First-principles data

r2SCAN+rVV10 gives a TaN(100) (Fm-3m)/ZrO2(100) (Pca21) stack (remark: this method failed a lab check: work of separation) an interfacial work of separation of 2.55 J m-2.

r2SCAN+rVV10 gives a PtSn(10-10) (P63/mmc)/MoS2(0001) (R3m) stack a shortest distance across the interface of 2.81 angstrom and an interface dipole potential step ΔV of -0.24 eV.

r2SCAN+rVV10 gives a CoGa3(111) (P42/mnm)/Ti6O(0001) (P-31c) stack an interfacial work of separation of 3.73 J m-2, a shortest distance across the interface of 2.44 angstrom and a contact potential difference Φ(CoGa3) − Φ(Ti6O) of 0.00 eV.

r2SCAN+rVV10 predicts that Sn(100) on MoSi2(001) has an interfacial work of separation of 1.64 J m-2, an adhesion work (no more than twice the surface energy of the metal) of 1.19 J m-2, an equilibrium contact angle of 0 degrees and an interlayer distance at the interface of 2.46 angstrom.